First-principles data

With r²SCAN+rVV10, we obtain for wurtzite AlN with Be on 4.17% of the cation sites and Ti on 4.17% of the cation sites (stress-free, one quasi-random Al44Be2Ti2N48 cell, lowest unconstrained path found for polarization reversal in 48 formula units) (remark: not checked against measurements) a ferroelectric switching barrier of 83.6 meV per formula unit.